When the band of the Si-O stretch of OH bonded to Si (mixed with the motion of the slab's own bonds; the higher in wavenumber of 2 such; 2 modes per cell) at the reacting site after the step O-SiMe3* + ZrCl4 → O-ZrCl3* + SiMe3Cl (earlier: SiMe3(NMe2) binds at O-H and loses NMe2 as HNMe2) on α-cristobalite SiO₂(101) surface with 4.9 single silanol groups per nm² (1.6 nm² surface cell) is calculated with rev-vdW-DF2 (remark: the product may have lower forms), the mean internuclear distance r of the bonds taking part in the stretch is 1.628 Å.